Computed values

surface-hydroxylated m-HfO$_{2}$(001) (7.6 OH_br/nm²), surface O atom (bonded to H and 2 Hf, and to Zn of the adsorbate; 0.2 Å above the adsorbate-free surface's top heavy atom) beside the adsorbed product of the step O-H* + ZnEt2 → O-ZnEt* + C2H6, 0.95 nm⁻² coverage by HSE06 ΔSCF on r2SCAN+rVV10 geometries (remark: its lab check passed, but had no case like this; the product may have lower forms) -> core-level O 1s binding energy (from the vacuum level of the adsorbate-free surface, calibrated to one measured line) 536.98 eV, core-level O 1s binding-energy shift (relative to the substrate's own line) 1.66 eV
α-cristobalite SiO$_{2}$(101) slab with single (Q3) silanols at a coverage of 4.9 nm⁻², surface O atom (bonded to H and Si, and to Co of the adsorbate; level with the adsorbate-free surface's top heavy atom) beside the adsorbed product of the step O-Co(C5H5)* + H2O2 → O-Co(OOH)* + CpH (earlier: CoCp2 binds at O-H and loses Cp as CpH), 0.61 nm⁻² coverage by r2SCAN ΔSCF on r2SCAN+rVV10 geometries (remark: its lab check passed, but had no case like this; the product may have lower forms) -> core-level O 1s binding energy (from the vacuum level of the adsorbate-free surface, calibrated to one measured line) 539.36 eV, core-level O 1s binding-energy shift (relative to the substrate's own line) 1.39 eV, initial-state part of the O 1s shift (relative to the substrate's own line) 1.11 eV, final-state (screening) part of the O 1s shift (relative to the substrate's own line) 0.28 eV